Ti2IrPt5 (space group Pbam) | r²SCAN | magnitude of CQ(Ir) 108 MHz | highest pure quadrupole resonance frequency of iridium 54.1 MHz